First-principles data

Calculations on Hf3Ni2Ge3 (space group Cmcm, #63) with SevenNet-0 (machine-learned potential) yield a bulk modulus of 151 GPa.
With MS-PBEl, we obtain for Zr3Rh2PdAl2In (space group Amm2, #38) a formation energy of -0.9 eV/atom.
With B1WC, we obtain for a neutral Mg interstitial in RbMgIrCl6 (space group P312) (27-atom cell) a theoretical widest gap near the Fermi level of 2.676 eV and a theoretical gap between filled and empty levels of 2.676 eV.
Calculations on the (001) face of TiCoP (space group Pnma, #62) (10.2 Å thick film) with PET-OMAD-S (machine-learned potential) yield a surface energy of 2.7 J/m2.
With DFT (PBEsol), we obtain for Ta3Si5C8 (space group P3m1, #156) a density of states within about 0.4 eV of the Fermi level of 0.312 states/eV per atom, a shear modulus (Hill average) of 99.64 GPa, a Young's modulus (Hill average) of 258.4 GPa, an elastic constant C11 of 408.5 GPa, an elastic constant C12 of 118.2 GPa and an elastic constant C13 of 106.2 GPa.
With DFT (PBEsol), we obtain for the (10-10) surface of K2UF6 (space group P-62m) (11.3 Å film) an electron affinity of 2.7 eV.
With DFT (r2SCAN), we obtain for MgYCu4 (space group F-43m) a lattice constant a of 7.169 Å.
With r2SCAN+rVV10, we obtain for the (11-20) face of Co2PdNi4 (space group R-3m, #166) (6.3 Å thick film) a net magnetic moment of 1.1 μB/atom.